Simulation summary

ordered MoSSe0.25Te0.75 (Cm), +1.6% biaxial strain in the (100) plane / GLLB-SC / calculated E_gap: 0.19 eV
PtZnO2 (P4/nmm), -2.25% biaxial strain in the (001) plane / rev-vdW-DF2 / lattice strain perpendicular to the (001) planes: 1.858 %